When a gallium-for-zinc substitution (site 5 of 6) in rhombohedral MgZn6Te7 in R3m, no. 160 (1 in every 18 substituted) is calculated with HSE06 (remark: doubtful: it includes the strain energy of another functional's geometry), the substitution energy is 1.50 eV.
We ran r2SCAN+D3(BJ) on berndtite (tin disulfide) in P-3m1, no. 164 and found that its lattice constant a is 3.658 Å and its lattice constant c is 5.940 Å. When it is measured, a = 3.639, c = 5.868 Å (berndtite C6).